Calculated properties

TcO3 in Pm-3m, temperature: 300 by PET-MAD, anharmonic (SCPH), on a structure that the potential relaxed and DFT didn't -> lowest static phonon frequency in the supercell at 300 K (SCPH, machine-learned potential) 29 cm-1, SCPH static frequency of the lowest cell-doubling phonon at 300 K with an MLIP 29 cm-1, anharmonicity measure σ including zero-point motion at 300 K from SCPH with a machine-learned potential 0.34, vibrational contribution to the free energy at 300 K by SCPH with a machine-learned force field (MLFF) 49.1 meV atom⁻¹, dynamical stabilization temperature (SCPH, machine-learned potential) 10 K, lattice anharmonicity σ at 300 K (SCPH with a machine-learned force field, zero-point effects omitted) 0.32
YB3O6 in P-1, temperature: 300 by PET-MAD, anharmonic (SCPH), on a structure that the potential relaxed and DFT didn't -> lowest static phonon frequency in the supercell at 300 K (SCPH, machine-learned potential) -21 cm-1, SCPH static frequency of the lowest cell-doubling phonon at 300 K with an MLIP -21 cm-1, anharmonicity measure σ including zero-point motion at 300 K from SCPH with a machine-learned potential 0.23, dynamical stabilization temperature (SCPH, machine-learned potential) 490 K, lattice anharmonicity σ at 300 K (SCPH with a machine-learned force field, zero-point effects omitted) 0.19
AlSc in Pm-3m, temperature: 300 by PET-MAD, anharmonic (SCPH), on a structure that the potential relaxed and DFT didn't -> lowest static phonon frequency in the supercell at 300 K (SCPH, machine-learned potential) 55 cm-1, SCPH static frequency of the lowest cell-doubling phonon at 300 K with an MLIP 58 cm-1, anharmonicity measure σ including zero-point motion at 300 K from SCPH with a machine-learned potential 0.18, vibrational contribution to the free energy at 300 K by SCPH with a machine-learned force field (MLFF) -0.9 meV atom⁻¹, dynamical stabilization temperature (SCPH, machine-learned potential) 0.0 K, lattice anharmonicity σ at 300 K (SCPH with a machine-learned force field, zero-point effects omitted) 0.18